PET-OMat-S (machine-learned potential) predicts that Ga$_5$CuZr [No. 123] has a G$_H$ of 31.01 GPa, a Young's modulus E in the Hill approximation of 83.06 GPa, a stiffness matrix element C11 of 124.1 GPa, a stiffness matrix element C12 of 49.61 GPa, a stiffness matrix element C13 of 73.48 GPa and a stiffness matrix element C33 of 145.8 GPa.

PET-OMAD-S (machine-learned potential) predicts that AlGaNP [No. 160] has a G$_H$ of 53.80 GPa, a Young's modulus E in the Hill approximation of 139.0 GPa, a stiffness matrix element C11 of 177.8 GPa, a stiffness matrix element C12 of 68.00 GPa, a stiffness matrix element C13 of 67.28 GPa and a stiffness matrix element C33 of 251.8 GPa.

r²SCAN predicts that ordered Mo$_{0.5}$W$_{1.5}$Ta [No. 10] has an average nearest-neighbor distance at the 8-coordinate Mo site of 2.756 Å.

PBEsol predicts that Li$_2$KSbSeS$_3$ [No. 8] has a directional harmonic mean hole mass ⟨1/m$_h$*⟩⁻¹ of 1.284 mₑ, a G$_H$ of 13.32 GPa, a Young's modulus E in the Hill approximation of 34.05 GPa, a maximum zone-centre vibrational frequency of the computational cell of 368.8 1/cm, an alloy formation enthalpy from the I$\bar{4}$2m parent compounds KLi$_2$SbSe$_4$ and KLi$_2$SbS$_4$ of 2.351 meV atom⁻¹ and a VRH Poisson's ratio of 0.278.

r²SCAN predicts that Al$_3$Sc$_2$LaN$_6$ [No. 156] has a density ρ of 5.073 g cm⁻³, an average nearest-neighbour interatomic distance of 2.168 Å, a cell length a of 3.097 Å, a length of lattice vector c of 15.52 Å and an average nearest-neighbor distance at the 6-coordinate La site of 2.494 Å.

PBEsol predicts that GaMg$_3$ [No. 221] has a formation energy of -0.08 eV per atom.

PET-MAD-S 1.6 (machine-learned potential) predicts that SnSi3 [Pmm2] has a V/N of 23.4 Å^3/atom.

GAM gives Y$_2$La$_2$O$_4$TeSe [No. 38] ((001)-plane biaxial strain: +2%, cell clamped out of plane) a mean clamped-ion dielectric constant of 7.028 and a direction-averaged n(0) of 2.651.

HSE06 gives Zn$_2$BeMnO$_4$ [No. 121] (uniaxial [110] strain of -1.6%) a calculated band-gap energy of 2.18 eV.

HSE06 predicts that SrMg2H6 [P4/mmm] (at 4 GPa) has a calculated lowest direct bandgap of 3.730 eV.

PBEsol gives Al$_2$AuNi [No. 156] an incompressibility of 128 GPa.

PBEsol predicts that OsMgO$_4$ [No. 30] has an incompressibility of 166 GPa.

DD-r2SCANH predicts that NiCaF$_6$ [No. 148] (under uniaxial strain of +4.5% in the [1$\bar{1}$00] direction, other dimensions fixed) has a calculated lowest direct bandgap of 6.855 eV.

r²SCAN gives VZrHf$_2$N$_4$ [No. 25] (lattice parameters set to Hf$_2$ZrTaN$_4$ values) a calculated band-gap energy of 0.00 eV.

PBEsol gives WBaSe$_4$ [No. 88] a V/N of 31.1 Å^3/atom.

PET-OMat-S (machine-learned potential) gives IrSnTe [P21/c] (-3% biaxial strain in the (001) plane) a V/N of 22.3 Å^3/atom.

PBEsol gives BaCa2SeO6 [R-3] (+1% biaxial strain in the (0001) plane) a min. optical phonon freq. at Γ (imag. as negative) of 93.29 1/cm, a mean clamped-ion dielectric constant of 3.903, a direction-averaged n(0) of 1.976 and a double refraction (n$_e$ − n$_o$) of -0.016.

HSE06 predicts that La4N2S3 [C2/c] (+3% uniaxial strain along [010], other dimensions held) has a calculated lowest direct bandgap of 2.653 eV.

SevenNet-l3i5 (machine-learned potential) gives WSi$_3$O$_8$ [No. 71] a G$_H$ of 116.1 GPa, a Young's modulus E in the Hill approximation of 300.1 GPa, a VRH Poisson's ratio of 0.293, a polycrystalline longitudinal elastic wave velocity v$_l$ of 8.147 km/s, a speed of sound (shear waves, polycrystal) of 4.411 km/s and a θ$_D$ from elastic constants of 699.7 K.

HSE06+BSE predicts that LaYO2F2 [P4mm] (remark: doubtful) has a binding energy E$_b$ of the lowest-energy direct exciton of 1.063 eV, a lowest bright exciton energy of 5.149 eV and an index of refraction at 589 nm (excitons included) of 1.900.

r²SCAN gives YIn2BiSeS3 [Pm] (remark: doubtful: the cells may differ in a second way, such as a distortion that only some of them made, so their differences needn't come from the stated change) a calculated lowest direct bandgap of 1.239 eV.

r²SCAN predicts that Al$_3$RhRu$_3$Nb [No. 38] has an electron-phonon resistivity at 300 K of 13.1 uOhm cm.

PBEsol predicts that V$_2$YGe$_2$ [No. 139] has a formation energy of -0.60 eV per atom.

r²SCAN gives Si$_2$S$_3$O [No. 5] (+2% isotropic strain within the (010) plane) (remark: without LO-TO splitting) a highest phonon wavenumber at q = 0 (without LO–TO splitting) of 952 1/cm.

N12 gives Pt$_2$PdFe [No. 123] (uniaxial [110] strain of +1.5%) a calculated band-gap energy of 0.00 eV.

PET-OMat-S (machine-learned potential) predicts that TiRb$_2$Br$_4$Cl$_2$ [No. 139] has a formation energy of -1.76 eV per atom.

PBEsol gives AlFeCr$_2$ [No. 47] (-1.2% isotropic strain within the (001) plane) (remark: doubtful) a min. optical phonon freq. at Γ (imag. as negative) of 122.2 1/cm.

PBEsol gives AsTe2 [C2/m] (+4.5% shear strain between [001] and [010]) (remark: without LO-TO splitting) a highest phonon wavenumber at q = 0 (without LO–TO splitting) of 192 1/cm.

r²SCAN predicts that AlInCdSe$_3$Te [No. 1] (uniaxial [100] strain of +2.4%) (remark: without LO-TO splitting) has a highest phonon wavenumber at q = 0 (without LO–TO splitting) of 351 1/cm.

WC predicts that CdCs$_2$H$_4$ [No. 139] has a V/N of 19.3 Å^3/atom.

r²SCAN gives AuLi$_2$Si [No. 216] (lattice parameters set to Li$_2$AuGe values) a λ of 0.592 and a 300 K electron mean free path of 7.543 nm.

r²SCAN predicts that SnAg$_3$Ca$_2$ [No. 166] has a density ρ of 6.321 g cm⁻³, an average nearest-neighbour interatomic distance of 3.060 Å, a cell length a of 5.784 Å, a length of lattice vector c of 14.21 Å and an average nearest-neighbor distance at the 12-coordinate Ag site of 3.145 Å.